First-principles data

Co3NiAl4 (P3m1, No. 156) / rVV10 / bulk modulus 127 GPa
Fe2BC (P-6m2, No. 187) / SevenNet-l3i5 (machine-learned potential) / bulk modulus 344 GPa
Mn2Ga2Se5 (P-3m1) / r2SCAN+rVV10 (remark: not the ground state) / bulk modulus 42 GPa
YAuOTe (Cmme) / SevenNet-l3i5 (machine-learned potential) / bulk modulus 71 GPa
PdNi6Si4 (P3m1, No. 156) / MACE-MPA-0 (machine-learned potential) / bulk modulus 163 GPa
MoIrAu (P21/m), on the lattice of MoIrNi / PBEsol / bulk modulus 539 GPa
Li4NiN2 (Immm) / PBEsol (remark: not the ground state) / bulk modulus 50 GPa
Ag5Zn4Al (P4/mmm, No. 123) / PET-OMAD-S (machine-learned potential) / bulk modulus 105 GPa
Ba2HgAs2 (Cmc2_1, No. 36) / PET-OMat-S (machine-learned potential) / bulk modulus 33 GPa
Ta2RuSi2 (P4/mbm, No. 127) / r2SCAN / bulk modulus 234 GPa
HfNi4Cd (F-43m, No. 216) / SevenNet-l3i5 (machine-learned potential) / bulk modulus 195 GPa
Sr2Ca3Ni2 (C2/m, No. 12), in the Sr2Ca3Pt2 lattice / PET-OMat-S (machine-learned potential) / bulk modulus 23 GPa